Crystal, Symmetry, Functional, Minimum first-shell coordination distance d_min of Lu [Å], Longest Lu bond length in the first coordination shell [Å]
LiLu2RuO6, #14, DFT-HSE06, 2.183, 2.797